{"formula": "CsLiCdSe2", "sg": "I-4m2", "xc": "N12", "bulk modulus [GPa]": 22}